DFT results

Li on Zn's site in Zn2PI in Pna21 was studied in the study of a defect (r²SCAN+rVV10, against HSE06's band edges, with one trapped carrier's self-interaction removed), where its dopant formation energy at mid-gap equals 1.13 eV.
Within the study of a defect (r²SCAN, against HSE06's band edges), Li on Zn's site in Zn2PCl in Pna21 is found to have a dopant formation energy at mid-gap of 1.33 eV.